First-principles data

The (210) surface of Heusler Co2MnSb [Fm-3m] was studied in r²SCAN, where its surface energy equals 1.82 J m-2.

Y3PSe2 [Immm] was studied in derived from VASP (r2SCAN) and from the RPA on formation and cohesion (on r2SCAN's orbitals), where its absolute difference between the RPA and DFT formation energies equals 0.032 eV per atom.

Within r2SCAN+rVV10, a (110)-oriented Ga<sub>2</sub>Te<sub>3</sub> surface [Cc] (remark: may be polar) is found to have a surface energy of 0.54 J m-2.

Within r²SCAN, W2CoB2 [Immm] is found to have a calculated band gap of 0.00 eV.

wolframite-type NiMoO<sub>4</sub> [P2/c] was studied in HSE, where its formation energy equals -1.79 eV per atom. Experimentally, NiMoO4 (C2/m) has a formation enthalpy of -251.3 kcal/mol, or -1.816 eV/atom (298 K).

Sc<sub>2</sub>TiO<sub>5</sub> [Cmc2<sub>1</sub>] was studied in G0W0 from r2SCAN, before the exciton, where its calculated fundamental gap from G0W0 without electron–hole interaction equals 5.52 eV.

The (210) surface of LiPrSb [Pnma] was studied in r²SCAN, where its workfunction equals 3.34 eV.

Within the RPA on formation and cohesion (on r2SCAN's orbitals), Co2Si [Pnma] is found to have a cohesive energy E<sub>coh</sub> from ACFDT-RPA of 4.59 eV per atom.

Within r²SCAN, a (10-1)-oriented Hf<sub>3</sub>CuSi<sub>3</sub> surface [C2/m] is found to have a workfunction of 3.73 eV.

Within r²SCAN, antiperovskite Ni<sub>3</sub>InN is found to have a modulus of rigidity of 72 GPa and a Young's modulus of 194 GPa.

Within r²SCAN, Mn<sub>7</sub>Fe [Im-3m] is found to have a highest magnetic moment on any atom of 3.61 μ_B, a J<sub>s</sub> of 0.52 T and an absolute spin polarisation at the Fermi level of 32 %.

Within r2SCAN+U, BaMnF<sub>4</sub> [Cmc2<sub>1</sub>] is found to have a formation energy of -3.58 eV per atom.